Simulation summary

formula  symmetry  case  functional  average volume per atom [Å³ per atom]
ScRuCo2C  P4/mmm  -2% equibiaxial strain in (001)  DFT (r2SCAN)  11.5
Ge4As7N  R3  -  DFT (r2SCAN)  19.3
Ca2BiSbO6  R-3  -  PBEsol+D3(BJ)  13.8
InAu2Sb  R-3m  -  DFT (PBEsol)  22.2